Computed values

Formula, Symmetry, System, Theory, Result
hexagonal Hf₃Pt, P6₃/mmc, at 2.5 GPa, PBEsol, N(E) within ~0.2 eV of E_F 1.002 states/eV per atom
hexagonal Ba₃Ni₂WO₉, P6₃/mmc, -, r2SCAN, "theoretical E_g sampled on the k-grid (possibly larger than the full-zone gap, set to 0 when less than 0.1 eV) 0.00 eV"
hexagonal HfNbNi₆, P6̄m2, -, PBE, V/N 13 Å3/atom
ScSi2NbO8, I-4m2, on the lattice of LuSi2NbO8, PBEsol, hole eff. mass (directional harmonic avg.) 2.279 m_e